Simulation summary

The initial uptake of tetrakis(tert-butoxo)hafnium after the inhibitor (dimethylamino)trimethylsilane (100 Pa; a layer with a one-molecule gap in each cell wherever it stays) on bare copper(111) versus amorphous HfO₂, OH coverage 6.7 nm⁻² (precursor partial pressure 10 Pa) was studied in transition-state theory on optB88-vdW//r2SCAN+rVV10 (no better than guessing on published processes) (remark: r2SCAN+rVV10 missed its lab check on sticking probabilities; first steps on ideal surfaces, not a film's selectivity; one patch of a glass that a learned potential made; the limits are for a further step that takes 1 s or no time; this approach missed its lab check on selectivity; uptake on HfO2 is rough), where its lower limit of log10 of the uptake rate on Cu(111) over that on HfO2 (150 °C) equals -0.5, its lower limit of log10 of the uptake rate on Cu(111) over that on HfO2 (250 °C) equals 5.8, its upper limit of log10 of the uptake rate on Cu(111) over that on HfO2 (150 °C) equals 9.0 and its upper limit of log10 of the uptake rate on Cu(111) over that on HfO2 (250 °C) equals 8.8.